Calculated properties

NaBeSb (No. 194), temperature: 300 K by r²SCAN => phonon frequency below which 50% of the heat is carried 81 cm-1, phonon frequency below which 90% of the heat is carried 134 cm-1
zircon-type SmAsO4, temperature: 600 K by r²SCAN => phonon frequency below which 50% of the heat is carried 66 cm-1, phonon frequency below which 90% of the heat is carried 173 cm-1
RbVO2(IO3)2 (No. 2), temperature: 300 K by r²SCAN => phonon frequency below which 50% of the heat is carried 36 cm-1, phonon frequency below which 90% of the heat is carried 319 cm-1
BeS (No. 186), temperature: 600 K by r²SCAN => phonon frequency below which 50% of the heat is carried 148 cm-1, phonon frequency below which 90% of the heat is carried 266 cm-1
GeO (Pca21), at 300 K by r2SCAN+rVV10 => phonon frequency below which 50% of the heat is carried 48 cm-1, phonon frequency below which 90% of the heat is carried 101 cm-1
CaMn2P2 (No. 164), temperature: 600 K by r²SCAN => phonon frequency below which 50% of the heat is carried 72 cm-1, phonon frequency below which 90% of the heat is carried 141 cm-1
Ruddlesden-Popper Sr2MnO4, temperature: 600 K by r2SCAN+U => phonon frequency below which 50% of the heat is carried 88 cm-1, phonon frequency below which 90% of the heat is carried 377 cm-1
EuMg2Bi2 (P-3m1), at 300 K by r2SCAN+rVV10 => phonon frequency below which 50% of the heat is carried 50 cm-1, phonon frequency below which 90% of the heat is carried 75 cm-1
SrGaAlTe4 (No. 125), temperature: 300 K by r2SCAN+rVV10 => phonon frequency below which 50% of the heat is carried 32 cm-1, phonon frequency below which 90% of the heat is carried 84 cm-1
CaMgB14 (No. 74), temperature: 300 K by r²SCAN => phonon frequency below which 50% of the heat is carried 130 cm-1, phonon frequency below which 90% of the heat is carried 361 cm-1
Mg14CoVO16 (P4/mmm), at 300 K by r2SCAN+U => phonon frequency below which 50% of the heat is carried 93 cm-1, phonon frequency below which 90% of the heat is carried 318 cm-1
Na3GaB4O9 (No. 11), temperature: 300 K by r²SCAN => phonon frequency below which 50% of the heat is carried 58 cm-1, phonon frequency below which 90% of the heat is carried 129 cm-1